Q: What does r2SCAN give for the (010) surface of MgLa2Pt2Al3 in Cm (4.3 Å film)?
A: The density of states within about 0.2 eV of the Fermi level is 0.760 states/eV per atom.

Q: What does HSEsol give for the (010) surface of TaNi4Ga in C2/m (11.7 Å film)?
A: The density of states within about 0.2 eV of the Fermi level is 0.398 states/eV per atom.

Q: What does PBEsol give for V₄GaGe (110) in P4/mmm (8.9 Å film)?
A: The density of states within about 0.2 eV of the Fermi level is 1.102 states/eV per atom, the spin polarisation near the Fermi level is -19.52 % and the largest spin moment on one atom is 0.817 μB.

Task: estimate the MVS result for a slab cut parallel to the (001) plane of Sr₃AgIn (about 11 Å thick ({110} on the underlying tetragonal axes)) (remark: doubtful).
Answer: density of states within about 0.2 eV of the Fermi level 0.748 states/eV per atom

Task: estimate the r2SCAN+rVV10 result for Ru₄RhNi (11-20) in P3m1 (4.0 Å film).
Answer: density of states within about 0.2 eV of the Fermi level 1.728 states/eV per atom

Q: What does r2SCAN give for ScTi₂Ga₄ (101) in I4/mmm (4.2 Å film)?
A: The density of states within about 0.2 eV of the Fermi level is 1.498 states/eV per atom.

Task: estimate the PBEsol result for TaPd₈ (100) in I4/mmm (4.1 Å film).
Answer: density of states within about 0.2 eV of the Fermi level 1.316 states/eV per atom

Q: What does HSE06 give for PtAg₅ (10-10) in P-62m (17.0 Å film)?
A: The density of states within about 0.2 eV of the Fermi level is 0.237 states/eV per atom.

Task: estimate the PBEsol result for Sc₃CoIn₂ (110) in P4/mmm (9.0 Å film).
Answer: density of states within about 0.2 eV of the Fermi level 0.865 states/eV per atom and largest spin moment on one atom 0.000 μB

Task: estimate the HSE06 result for Ti₄CoSn (101) in P4/mcc (6.0 Å film).
Answer: density of states within about 0.2 eV of the Fermi level 0.799 states/eV per atom

Task: estimate the r2SCAN result for Hf₂NbGa (110) in P4/mmm (12.1 Å film).
Answer: density of states within about 0.2 eV of the Fermi level 1.023 states/eV per atom

Q: What does PBEsol give for Fe₇Pt₆ (10-11) in R-3m (8.1 Å film)?
A: The density of states within about 0.2 eV of the Fermi level is 0.838 states/eV per atom, the spin polarisation near the Fermi level is -49.17 % and the largest spin moment on one atom is 3.122 μB.

Q: What does LDA give for a 2D slab of α-ruthenium(III) iodide in R-3 (2 layers)?
A: The density of states within about 0.2 eV of the Fermi level is 1.087 states/eV per atom.

Task: estimate the LDA result for a slab cut parallel to the (001) plane of ScNiAl₂ (about 13 Å thick, with Sn for the outermost Al) (remark: doubtful: the average over energy may be far from the value at the Fermi level itself, and can even change the other way).
Answer: density of states within about 0.2 eV of the Fermi level 0.748 states/eV per atom

Q: What does r2SCAN give for a (110) film of Ti2TaBi (about 12 Å thick)?
A: The density of states within about 0.2 eV of the Fermi level is 0.796 states/eV per atom.

Task: estimate the HSE06 result for Ti₆Pb₂O (10-10) in P-3m1 (15.4 Å film).
Answer: density of states within about 0.2 eV of the Fermi level 0.625 states/eV per atom

Task: estimate the r2SCAN result for BaZn₂Al (11-20) in R3m (8.7 Å film) (remark: doubtful).
Answer: density of states within about 0.2 eV of the Fermi level 0.413 states/eV per atom

Q: What does LDA give for Fe₈Al₂Si (100) in C2/m (5.0 Å film)?
A: The density of states within about 0.2 eV of the Fermi level is 0.943 states/eV per atom, the spin polarisation near the Fermi level is -50.78 % and the largest spin moment on one atom is 2.327 μB.

Task: estimate the optB88-vdW result for NbPdSi (010) in Pnma (9.4 Å film).
Answer: density of states within about 0.2 eV of the Fermi level 0.768 states/eV per atom

Task: estimate the r2SCAN result for Ta₄Ir (100) in I4/m (3.6 Å film) (remark: doubtful).
Answer: density of states within about 0.2 eV of the Fermi level 0.875 states/eV per atom

Q: What does PBEsol give for La₂Rh₂Pd (101) in P4/mbm (5.1 Å film)?
A: The density of states within about 0.2 eV of the Fermi level is 0.628 states/eV per atom.

Task: estimate the HISS result for Ag₄Cu (001) in C2/c (9.2 Å film).
Answer: density of states within about 0.2 eV of the Fermi level 0.262 states/eV per atom

Task: estimate the PBEsol+SOC result for EuCu₂Si₂ in I4/mmm.
Answer: density of states within about 0.2 eV of the Fermi level 1.238 states/eV per atom, largest spin moment on one atom 6.344 μB and largest orbital moment on one atom, in size 0.551 μB

Q: What does r2SCAN give for Cs2TaF2Br4 in C2/m?
A: The density of states within about 0.2 eV of the Fermi level is 0.523 states/eV per atom.